Calculated properties

| crystal | space group | functional | lowest optical phonon at the zone centre (negative if imaginary) [cm⁻¹] |
|---|---|---|---|
| HfZrAs2S2 | Imm2 | PBEsol | 107.1 |